PBEsol gives Sb on Ga's site in alpha-Ga2O3 (space group R-3c) (charge +2) a minimum principal value of the onsite force-constant tensor Φ$_{ii}$ of the antimony atom of 34.5 eV/Å², a Sb self-force constant in the principal direction of intermediate stiffness of 38.8 eV/Å² and a maximum principal value of the onsite force-constant tensor Φ$_{ii}$ of the antimony atom of 38.8 eV/Å².
PBEsol gives a Sb substitutional on As in InAs (neutral charge state) (remark: the host's gap nearly or wholly closes in this functional) a diagonal element of the isotropic on-site force-constant matrix of Sb of 8.9 eV/Å².